When RuCo3NiSi10 (space group Imm2, orthorhombic) (under biaxial strain of +1% in the (001) plane) is calculated with r²SCAN, the longest Co–X distance (X = first-shell neighbor) is 2.328 angstrom and the εzz (z normal to the (001) plane) is -1.040 %.
We ran LDA on CaCo2O4 (space group Cmcm) (-0.75% biaxial strain in the (001) plane) and found that its longest Co–X distance (X = first-shell neighbor) is 2.041 angstrom and its εzz (z normal to the (001) plane) is 0.689 %.
When CoNiI4 (space group C2/m) (+2% biaxial strain in the (100) plane) is calculated with rev-vdW-DF2, the longest Co–X distance (X = first-shell neighbor) is 2.698 angstrom and the εzz (z normal to the (100) plane) is -1.111 %.
When CoNiCu (space group Cm, monoclinic) (-2% uniaxial deformation along [010]) is calculated with PBEsol, the longest Co–X distance (X = first-shell neighbor) is 2.524 angstrom and the avg. transverse strain εT is 0.651 %.
We ran LDA on CoAl2 (space group Cmmm, orthorhombic) (at 10 GPa) and found that its longest Co–X distance (X = first-shell neighbor) is 2.959 angstrom and its relative change in volume ΔV/V0 is -5.475 %.
When CoNiSi2 (space group Pmn21, orthorhombic) is calculated with PBEsol, the longest Co–X distance (X = first-shell neighbor) is 2.705 angstrom.
We ran PBEsol on Cs2CoSe2 (space group Ibam, orthorhombic) (remark: not the ground state) and found that its longest Co–X distance (X = first-shell neighbor) is 2.399 angstrom.
We ran PBE on VCoSi (space group Pnma, orthorhombic) (under biaxial strain of -1% in the (001) plane) and found that its longest Co–X distance (X = first-shell neighbor) is 2.275 angstrom and its εzz (z normal to the (001) plane) is 0.772 %.
We ran PBE on RhCo3 (space group Pmm2, orthorhombic) (+3% uniaxial deformation along [001]) and found that its longest Co–X distance (X = first-shell neighbor) is 2.709 angstrom and its avg. transverse strain εT is -0.828 %.
We ran PBE on Co3NiSi8 (space group Cmmm, orthorhombic) (+3% uniaxial deformation along [100]) and found that its longest Co–X distance (X = first-shell neighbor) is 2.351 angstrom and its avg. transverse strain εT is -0.829 %.
We ran PBE on Fe4Co2PtNi (space group C2/m) (-1% biaxial strain in the (001) plane) and found that its longest Co–X distance (X = first-shell neighbor) is 2.626 angstrom and its εzz (z normal to the (001) plane) is 0.681 %.
We ran PBE on RuCoPtSi6 (space group Imm2, orthorhombic) (under biaxial strain of -0.75% in the (100) plane) and found that its longest Co–X distance (X = first-shell neighbor) is 2.315 angstrom and its εzz (z normal to the (100) plane) is 0.741 %.
We ran PBE on Ir5CoAl6 (space group Cmmm, orthorhombic) (+2% uniaxial deformation along [100]) and found that its longest Co–X distance (X = first-shell neighbor) is 2.599 angstrom and its avg. transverse strain εT is -0.496 %.
We ran PBE on CoPtNi2Si4 (space group P21/m, monoclinic) (under biaxial strain of +1.6% in the (001) plane) and found that its longest Co–X distance (X = first-shell neighbor) is 2.814 angstrom and its εzz (z normal to the (001) plane) is -1.406 %.
When Fe7Co (space group P2/m, monoclinic) (-1% uniaxial deformation along [010]) is calculated with PBEsol, the longest Co–X distance (X = first-shell neighbor) is 2.425 angstrom and the avg. transverse strain εT is 0.297 %.
When RuCo3Si8 (space group Cmmm, orthorhombic) (at 2.5 GPa) is calculated with PBE, the longest Co–X distance (X = first-shell neighbor) is 2.348 angstrom and the relative change in volume ΔV/V0 is -1.358 %.
We ran PBEsol on Fe4Co (space group Fmmm) (+2% biaxial strain in the (001) plane) and found that its longest Co–X distance (X = first-shell neighbor) is 2.474 angstrom and its εzz (z normal to the (001) plane) is -1.537 %.
We ran PBEsol on Ti2Ta2NbCo5 (space group P4/mmm, tetragonal) (under biaxial strain of -3% in the (110) plane) (remark: doubtful) and found that its longest Co–X distance (X = first-shell neighbor) is 2.901 angstrom.
When CoGe2 (space group Cmce, orthorhombic) is calculated with PBEsol, the longest Co–X distance (X = first-shell neighbor) is 2.514 angstrom.
When Co2NiSn2S2 (space group C2/m, monoclinic) (under biaxial strain of -2.25% in the (001) plane) is calculated with PBE, the longest Co–X distance (X = first-shell neighbor) is 2.167 angstrom and the εzz (z normal to the (001) plane) is 2.091 %.
When MnCoPt2 (space group Pmmm) (-1.2% uniaxial strain along [100]) is calculated with PBEsol, the longest Co–X distance (X = first-shell neighbor) is 2.695 angstrom and the avg. transverse strain εT is 0.300 %.
When Mn3Co3Sn2 (space group Amm2, orthorhombic) (under biaxial strain of -1% in the (001) plane) is calculated with PBE, the longest Co–X distance (X = first-shell neighbor) is 2.959 angstrom and the εzz (z normal to the (001) plane) is 0.879 %.
We ran PBE on MnFe5Co (space group Cm, monoclinic) (under biaxial strain of +1.5% in the (100) plane) and found that its longest Co–X distance (X = first-shell neighbor) is 2.492 angstrom and its εzz (z normal to the (100) plane) is -0.923 %.
We ran LDA on FeCoNi (space group Imm2, orthorhombic) (+1.5% uniaxial deformation along [010]) and found that its longest Co–X distance (X = first-shell neighbor) is 2.452 angstrom and its avg. transverse strain εT is -0.493 %.
We ran PBEsol on CoNi2Cu3Sn2 (space group Pm, monoclinic) (-3% uniaxial deformation along [100]) and found that its longest Co–X distance (X = first-shell neighbor) is 2.735 angstrom and its avg. transverse strain εT is 1.121 %.
When CoNiB (space group Ima2, orthorhombic) (under biaxial strain of +0.8% in the (001) plane) is calculated with PBEsol, the longest Co–X distance (X = first-shell neighbor) is 2.690 angstrom and the εzz (z normal to the (001) plane) is -0.734 %.
When Ti3NbCo12 (space group Cmmm, orthorhombic) is calculated with PBEsol, the longest Co–X distance (X = first-shell neighbor) is 2.524 angstrom.
We ran PBEsol on FeCo3 (space group Cmmm, orthorhombic) (under biaxial strain of -2.4% in the (001) plane) and found that its longest Co–X distance (X = first-shell neighbor) is 2.527 angstrom and its εzz (z normal to the (001) plane) is 1.991 %.
When Fe2CoPd (space group Pmmm, orthorhombic) (under biaxial strain of -1% in the (010) plane) is calculated with PBEsol, the longest Co–X distance (X = first-shell neighbor) is 2.907 angstrom and the εzz (z normal to the (010) plane) is 1.588 %.
When Co4B3 (space group C2/c) (at 2.5 GPa) is calculated with PBEsol, the longest Co–X distance (X = first-shell neighbor) is 2.224 angstrom and the relative change in volume ΔV/V0 is -0.868 %.
When CoNiB2 (space group Pmn21, orthorhombic) is calculated with PBE, the longest Co–X distance (X = first-shell neighbor) is 2.143 angstrom.
We ran PBEsol on RuCo (space group Cm, monoclinic) (-3% uniaxial deformation along [001]) and found that its longest Co–X distance (X = first-shell neighbor) is 2.580 angstrom and its avg. transverse strain εT is 0.758 %.